First-principles data

Sn3GeO8 [Pmm2] | mBJ | calculated band gap: 2.5 eV